Computed values

Task: estimate the HSE06 ΔSCF on r2SCAN+rVV10 geometries result for a surface N atom (bonded to 3 H and Si; donating an H bond to N, donating an H bond to Se; level with the adsorbate-free surface's top heavy atom) beside reacted H2Se (split into HSe (with no bond to the surface) and H (on N)) on (0001) face of beta-Si<sub>3</sub>N<sub>4</sub> bearing 6.0 NH<sub>2</sub> and 6.0 NH species per square nanometre (coverage 0.67 per nm²) (remark: its lab check passed, but had no case like this; other products may be lower).
Answer: N 1s binding energy (referenced to the vacuum level of the adsorbate-free surface, calibrated to one measured line) 403.77 eV and N 1s CLS relative to the substrate component 3.34 eV

Q: What does r2SCAN ΔSCF on r2SCAN+rVV10 geometries give for an N atom (in C16H36MgN4; bonded to H and 2 C; donating an H bond to O; one of 2 alike) of reacted bis(N,N'-diisopropylacetamidinato)magnesium (turned into C16H36MgN4 (with H2 from the slab, on O)) on (101) face of alpha-cristobalite SiO<sub>2</sub> carrying 4.9 hydroxyls per square nanometre as single silanols (coverage 0.61 per nm²) (remark: its lab check passed, but had no case like this; other products may be lower)?
A: The N 1s binding energy (referenced to the vacuum level of the adsorbate-free surface, calibrated to one measured line) is 404.95 eV.

Task: estimate the r2SCAN ΔSCF on r2SCAN+rVV10 geometries result for an N atom (bonded to 2 C and Si, and to Mo of the surface) of intact adsorbed SiH3(NiPr2) on bare Mo(110) surface (coverage 0.89 per nm²) (remark: its lab check passed, but had no case like this; at best metastable, as a reacted form is lower).
Answer: nitrogen 1s electron binding energy below the Fermi level after calibration against a single experimental peak 398.64 eV

Task: estimate the HSE06 ΔSCF on r2SCAN+rVV10 geometries result for a surface N atom (bonded to 3 Al, and to In of the adsorbate; level with the adsorbate-free surface's top heavy atom; one of 2 alike) beside intact adsorbed InMe3 on bare AlN(10-10) surface (coverage 1.08 per nm²) (remark: its lab check passed, but had no case like this; partly dissociated, with a bond stretched by over 18%; at best metastable, as a reacted form is lower).
Answer: N 1s binding energy (referenced to the vacuum level of the adsorbate-free surface, calibrated to one measured line) 401.26 eV and N 1s CLS relative to the substrate component 0.14 eV

Task: estimate the r2SCAN ΔSCF on r2SCAN+rVV10 geometries result for an N atom (in C6H18HfN3; bonded to 2 C and Hf, and to Ti of the surface; one of 2 alike) of the adsorbed product of the step Hf(NMe2)4 → Hf(NMe2)3* + NMe2* on bare TiN(100) surface (coverage 0.86 per nm²) (remark: its lab check passed, but had no case like this; the program warned about the relaxation's electronic state; the product may have lower forms; the hole is probably overscreened in this small cell).
Answer: nitrogen 1s electron binding energy below the Fermi level after calibration against a single experimental peak 399.35 eV, N 1s CLS relative to the substrate component 2.13 eV and final-state (screening) contribution to the N 1s binding energy shift from the substrate line 1.19 eV

Task: estimate the PBEsol ΔSCF on r2SCAN+rVV10 geometries result for an N atom (bonded to 2 C and Sn; one of 2 alike) of intact adsorbed Sn(NMe2)4 on amorphous HfO2 with 6.7 OH per nm² (coverage 0.84 per nm²) (remark: its lab check passed, but had no case like this; one small patch, and a learned potential made the glass; at best metastable, as a reacted form is lower; a bond of the surface opens).
Answer: N 1s binding energy (referenced to the vacuum level of the adsorbate-free surface, calibrated to one measured line) 402.65 eV

Q: What does HSE06 ΔSCF on r2SCAN+rVV10 geometries give for an N atom (bonded to H and 2 C, and to Al of the surface) of intact adsorbed HNEtMe on a-Al<sub>2</sub>O<sub>3</sub> functionalized with OH at 7.2 groups/nm² (coverage 0.90 per nm²) (remark: one small patch, and a learned potential made the glass; the surface is metastable, as it has a lower form)?
A: The N 1s binding energy (referenced to the vacuum level of the adsorbate-free surface, calibrated to one measured line) is 405.69 eV.